Computed values

## CuAu-ordered Al0.5Ga0.5N (No. 115)
rSCAN results
remark: doubtful: it includes the strain energy of another functional's geometry
energy of mixing from GaN and AlN in the F-43m structure: 0.561 meV/atom